Computed values

When orthorhombic TiNbSi4 (F222) (uniaxial [001] strain of -0.75%) is calculated with DFT-PBEsol (remark: doubtful), the energy relative to the unstrained structure is 1.106 meV/atom.
When Mg4SSeTe2 (P-42m) (+0.5% biaxial strain in the (001) plane) is calculated with DFT-PBEsol, the energy relative to the unstrained structure is 0.164 meV/atom and the mean in-plane stress σ_∥ (positive = tensile) is 0.183 GPa.
We ran MACE-MPA-0 (machine-learned potential) on orthorhombic Ta2VC3 (Immm) (+1.2% equibiaxial strain in (001)) and found that its energy relative to the unstrained structure is 5.735 meV/atom and its mean in-plane stress σ_∥ (positive = tensile) is 7.138 GPa.
When trigonal TlGaSSe (P3m1) (+0.75% equibiaxial strain in (0001)) is calculated with PBE+D3(BJ), the energy relative to the unstrained structure is 0.673 meV/atom and the mean in-plane stress σ_∥ (positive = tensile) is 0.605 GPa.
We ran rSCAN on MgSnCSe (R3m) (-2.4% uniaxial strain along [11-20], other dimensions held) and found that its energy relative to the unstrained structure is 4.163 meV/atom and its σ (uniaxial, tension positive) is -2.622 GPa.
When orthorhombic Ba3ZrTi2O9 (Cmmm) (uniaxial [100] strain of -0.8%) is calculated with rigid-ion Morse (force field), the energy relative to the unstrained structure is 0.708 meV/atom and the σ (uniaxial, tension positive) is -2.113 GPa.
When tetragonal GdLaAg4Sn4 (P4mm) (+2% equibiaxial strain in (110)) is calculated with SevenNet-0 (machine-learned potential), the energy relative to the unstrained structure is 4.264 meV/atom and the mean in-plane stress σ_∥ (positive = tensile) is 1.379 GPa.
We ran DFT-PBE on stannite Cu2ZnSnS4 (+1.6% equibiaxial strain in (100)) and found that its energy relative to the unstrained structure is 2.434 meV/atom.
We ran PET-OMAD-S+D3(BJ) (machine-learned potential) on orthorhombic Hf2SnGeO8 (Immm) (-0.5% equibiaxial strain in (100)) and found that its energy relative to the unstrained structure is 0.676 meV/atom and its mean in-plane stress σ_∥ (positive = tensile) is -1.877 GPa.
We ran rVV10 on Hf3Zr2S3Se7 (P3m1) (-1.5% biaxial strain in the (0001) plane) and found that its energy relative to the unstrained structure is 4.858 meV/atom and its mean in-plane stress σ_∥ (positive = tensile) is -2.149 GPa.
We ran MACE-MPA-0+D3(BJ) (machine-learned potential) on cubic LaSnAlTiO6 (F-43m) (uniaxial [111] strain of +1%) and found that its energy relative to the unstrained structure is 1.005 meV/atom and its σ (uniaxial, tension positive) is 2.888 GPa.
When rhombohedral BiRuO3 (R3c) (uniaxial [0001] strain of -0.75%) is calculated with SevenNet-l3i5 (machine-learned potential), the energy relative to the unstrained structure is 0.144 meV/atom and the σ (uniaxial, tension positive) is -0.499 GPa.
When monoclinic Au3CuSn4 (C2/m) (under biaxial strain of +2% in the (001) plane, other dimensions fixed) is calculated with SevenNet-0 (machine-learned potential), the energy relative to the unstrained structure is 7.635 meV/atom and the mean in-plane stress σ_∥ (positive = tensile) is 2.562 GPa.
We ran MACE-MPA-0 (machine-learned potential) on La11Ni4In9 (Cmmm) (+3.38% shear strain between [001] and [010]) and found that its energy relative to the unstrained structure is 2.859 meV/atom and its stress in shear is 0.972 GPa.
When tetragonal CdF2 (P4_2/mnm) (+1.2% equibiaxial strain in (001)) is calculated with DFT-PBEsol, the energy relative to the unstrained structure is 0.871 meV/atom and the mean in-plane stress σ_∥ (positive = tensile) is 1.061 GPa.
We ran DFT-PBE on monoclinic ScNb3 (P2/m) (uniaxial [100] strain of -1%) (remark: doubtful) and found that its energy relative to the unstrained structure is 0.410 meV/atom.
When trigonal WMoS3Se (P3m1) (shear strain of +4.5% between the [1-100] and [11-20] directions) is calculated with GFN1-xTB (tight binding), the energy relative to the unstrained structure is 7.635 meV/atom and the stress in shear is 3.059 GPa.
We ran SevenNet-0 (machine-learned potential) on YAlTaNbO8 (P2) (+2% uniaxial strain along [010], other dimensions held) and found that its energy relative to the unstrained structure is 2.835 meV/atom and its σ (uniaxial, tension positive) is 3.702 GPa.
When monoclinic AgInW2O8 (P2/c) (-2.4% equibiaxial strain in (001)) is calculated with MACE-MPA-0 (machine-learned potential), the energy relative to the unstrained structure is 6.706 meV/atom and the mean in-plane stress σ_∥ (positive = tensile) is -3.521 GPa.
We ran PET-OMat-S (machine-learned potential) on Ge4Si (Imma) (+1.5% biaxial strain in the (001) plane) and found that its energy relative to the unstrained structure is 3.617 meV/atom and its mean in-plane stress σ_∥ (positive = tensile) is 1.636 GPa.
When hexagonal V2SiN2S2 (P-6m2) (-0.8% equibiaxial strain in (0001)) is calculated with MACE-MPA-0 (machine-learned potential), the energy relative to the unstrained structure is 1.761 meV/atom and the mean in-plane stress σ_∥ (positive = tensile) is -3.093 GPa.
We ran CHGNet 0.3.0 (machine-learned potential) on an isolated sheet of In2SeS (isotropic in-plane strain of +1.5%) and found that its energy relative to the unstrained structure is 1.512 meV/atom and its mean in-plane 2D stress (positive = tensile) is 0.440 N/m.
We ran CHGNet 0.3.0 (machine-learned potential) on Ti2IrNiSi2 (Pmn21) (-3% biaxial strain in the (100) plane) and found that its energy relative to the unstrained structure is 7.481 meV/atom and its mean in-plane stress σ_∥ (positive = tensile) is -3.196 GPa.
When a sheet of Pb2SSe (-2% uniaxial strain in its plane, at right angles to a shortest lattice vector) is calculated with DFT-PBEsol (remark: doubtful), the energy relative to the unstrained structure is 2.161 meV/atom and the uniaxial stress as force per unit width (positive for tension) is -0.751 N/m.
We ran MACE-MPA-0 (machine-learned potential) on Li2NbBiO6 (R3) (+3.6% biaxial strain in the (0001) plane) and found that its energy relative to the unstrained structure is 14.89 meV/atom and its mean in-plane stress σ_∥ (positive = tensile) is 4.978 GPa.
When an isolated sheet of GeS (isotropic in-plane strain of +2%) is calculated with MACE-MPA-0 (machine-learned potential), the energy relative to the unstrained structure is 4.421 meV/atom and the mean in-plane 2D stress (positive = tensile) is 0.811 N/m.
When rhombohedral AlBN2 (R3m) (under biaxial strain of +2% in the (0001) plane, other dimensions fixed) is calculated with DFT-PBEsol, the energy relative to the unstrained structure is 11.58 meV/atom and the mean in-plane stress σ_∥ (positive = tensile) is 11.10 GPa.
We ran PET-MAD-S 1.6 (machine-learned potential) on orthorhombic Mg3SeTe2 (Imm2) (uniaxial [100] strain of +3%) and found that its energy relative to the unstrained structure is 3.041 meV/atom and its σ (uniaxial, tension positive) is 1.071 GPa.
When monoclinic HfZrSn2Se8 (C2) (-1% equibiaxial strain in (010)) is calculated with PET-MAD-S 1.6+D3(BJ) (machine-learned potential), the energy relative to the unstrained structure is 0.221 meV/atom and the mean in-plane stress σ_∥ (positive = tensile) is -0.111 GPa.
We ran MACE-MPA-0 (machine-learned potential) on D019 Ti3Al (-2.25% equibiaxial strain in (0001)) and found that its energy relative to the unstrained structure is 15.38 meV/atom and its mean in-plane stress σ_∥ (positive = tensile) is -6.813 GPa.
We ran MACE-MPA-0 (machine-learned potential) on rhombohedral Al2NP (R3m) (under biaxial strain of +3% in the (0001) plane, other dimensions fixed) and found that its energy relative to the unstrained structure is 20.60 meV/atom and its mean in-plane stress σ_∥ (positive = tensile) is 6.858 GPa.
We ran DFT (LDA) on trigonal Hf4SSe7 (P3m1) (+2% equibiaxial strain in (0001)) and found that its energy relative to the unstrained structure is 7.647 meV/atom and its mean in-plane stress σ_∥ (positive = tensile) is 2.806 GPa.